formula; space group; system; theory; remark; result
tetragonal KMnBi; P4/nmm, No. 129; -; LAK; -; net magnetic moment μ 0.0 μB per atom
trigonal SnSi₅Ge₆; P3m1, No. 156; ε_biax = -3% in the (0001) plane; GFN1-xTB (tight binding); -; "strain energy 21.03 meV per atom; direction-averaged in-plane stress σip (positive for tension) -4.807 GPa"
tetragonal TiTaNbC₃; I4mm, No. 107; -; SevenNet-l3i5 (machine-learned potential); -; lowest optical-branch frequency at the BZ center (negative for an imaginary mode) 123.4 cm^-1
GaAl6P7; R3m; -; DFT (PBEsol); -; hole effective mass (harmonic mean over directions) 0.347 mₑ
PtZrSSe3; -; sheet, -1.5% biaxial strain in its plane; DFT (PBEsol); -; "nearest-neighbor distance averaged over all atoms 2.499 angstrom; thickness d from the bottommost to the topmost atom 3.363 angstrom; smallest first-neighbour distance of zirconium 2.484 angstrom; first-shell Zr bond distance (max.) 2.756 angstrom"
rhombohedral NbRu₃O₈; R-3, No. 148; -2.4% uniaxial deformation along [1-100]; DFT (PBE); -; "density of states N(E) averaged over approximately EF ± 0.4 eV 0.668 states/eV per atom; strain energy 5.849 meV per atom; tension-positive uniaxial stress -7.505 GPa"
rhombohedral Y₃ScO₆; R3, No. 146; biaxially strained by +1% in the (10-10) plane, cell otherwise fixed; DFT (PBEsol); -; "strain energy 2.354 meV per atom; direction-averaged in-plane stress σip (positive for tension) 3.148 GPa"
ScAlN2; P3m1; -; GW (G0W0 from PBE); -; calculated band gap Eg 4.1 eV
tetragonal CsPbI₃; I4/mcm, No. 140; +3.6% uniaxial deformation along [100]; AM05; -; "hole effective mass (harmonic mean over directions) 0.229 mₑ; strain energy 1.888 meV per atom; tension-positive uniaxial stress 0.351 GPa"
tetragonal ZrNbCN; P4/mmm, No. 123; ε_biax = +3.6% in the (001) plane; DFT (PBEsol); -; lattice strain Δd/d0 of the (001) planes -1.167 %
SnTi2MoS8; P3m1; -; PET-MAD-S 1.6 (machine-learned potential); doubtful: it includes the strain energy of another functional's geometry; formation enthalpy -1.0 eV/atom
trigonal ordered Mg₀.₅Zn₀.₅S; P3m1, No. 156; -; PET-MAD-S 1.6 (machine-learned potential); -; atomic volume 21 Å³/atom
hexagonal TaMoSe₄; P-6m2, No. 187; ε_biax = -1.5% in the (0001) plane; PBE+D3(BJ); -; atomic volume 20 Å³/atom
GaAl2P3; Cmc21; Cmc21 order with 33% unlike pairs; DFT (PBE); -; "density 2.871 g cm⁻³; nearest-neighbor distance averaged over all atoms 2.381 angstrom; unit cell dimension a 3.888 angstrom; b lattice parameter 20.18 angstrom; unit cell dimension c 6.387 angstrom"
ZrPI; -; ultrathin sheet; DFT (PBEsol); doubtful; electron affinity (EA) 4.8 eV
Mo; -; at 5 gigapascals; LDA (VWN); -; "density of states N(E) averaged over approximately EF ± 0.2 eV 0.633 states/eV per atom; avg. Fermi velocity vF 7.973 10⁵ m/s"
BaAlSiH; P3m1; -1.6% biaxial strain in the (0001) plane; hybrid DFT (HSE06); -; calculated band gap Eg 1.2 eV
cubic Sr₂FeCoO₆; Fm-3m, No. 225; -; DFT-LDA; -; formation enthalpy -2.2 eV/atom
cubic Sc₃GaB; Pm-3m, No. 221; at 6 gigapascals; DFT (r2SCAN); -; atomic volume 18 Å³/atom
K2AgCoF6; Fm-3m; +1% biaxial strain in the (001) plane, other dimensions held; DFT (PBE); doubtful: the cells may differ in a second way, such as a distortion that only some of them made, so their differences needn't come from the stated change; "nearest-neighbor distance averaged over all atoms 2.211 angstrom; smallest first-neighbour distance of silver 2.337 angstrom; first-shell Ag bond distance (max.) 2.370 angstrom"
cubic AgZn; Fd-3m, No. 227; in the unit cell of AgCd; DFT (PBEsol); -; "nearest-neighbor distance averaged over all atoms 2.870 angstrom; average of the 8 shortest interatomic distances from the Zn site 2.870 angstrom"
trigonal In₂Al₄N₃Sb₃; P3m1, No. 156; at 2 gigapascals; rVV10; -; density of states N(E) averaged over approximately EF ± 0.4 eV 0.290 states/eV per atom
La2Ru6SiGe3; P-6m2; -1.2% biaxial strain in the (0001) plane; DFT (PBEsol); -; lattice strain Δd/d0 of the (0001) planes 0.971 %
Mg3Cd4SeTe6; Cm; -2% biaxial strain in the (001) plane; HSE06@PBE; -; calculated smallest direct gap 2.003 eV
monoclinic ordered Cd₀.₂₅Zn₀.₇₅O; Pm, No. 6; ε_biax = +3% in the (001) plane; DFT (PBE); doubtful: the gap is so narrow that the bands may be inverted; hole effective mass (harmonic mean over directions) 0.173 mₑ
rhombohedral Zn₃InGaO₆; R3m, No. 160; -; DFT (r2SCAN); -; hole effective mass (harmonic mean over directions) 1.084 mₑ
orthorhombic ordered Ge₀.₃₇₅Si₀.₆₂₅; Pmm2, No. 25; ε_biax = +4.5% in the (001) plane; GFN1-xTB (tight binding); without LO-TO splitting; highest optical phonon frequency at Γ 389 cm^-1
trigonal MgCd₅S₆; P3m1, No. 156; -; DFT (PBEsol); -; atomic volume 24 Å³/atom
Co3Pd; C2/m; no spin; LDA (VWN); doubtful: it includes the strain energy of another functional's geometry; ΔE vs. the FM-initialized calculation 174.1 meV per Co atom
orthorhombic Nd₂Zn₃Tl₃; Pmmm, No. 47; ε_biax = -1.6% in the (010) plane; DFT (PBE); -; "density of states N(E) averaged over approximately EF ± 0.2 eV 1.247 states/eV per atom; spin polarization near EF 43.36 %; max. atomic spin moment ms 3.168 μ_B; strain energy 2.919 meV per atom; direction-averaged in-plane stress σip (positive for tension) -1.208 GPa"
Fe2CuNi5; Pmmm; +0.5% biaxial strain in the (001) plane; RPBE; -; net magnetic moment μ 1.1 μB per atom
δ-NbNi₃; -; ε_biax = +1.2% in the (010) plane; LDA (VWN); -; density of states N(E) averaged over approximately EF ± 0.2 eV 0.651 states/eV per atom